Y2BiSbO8 (Cmmm)
functional: r²SCAN
remark: doubtful: two programs disagree under PBEsol
theoretical min. direct gap: 0.828 eV

BaCu₃O₄ (Cmmm), +3% biaxial strain in the (010) plane
functional: HSE06
remark: doubtful
theoretical Eg: 2.64 eV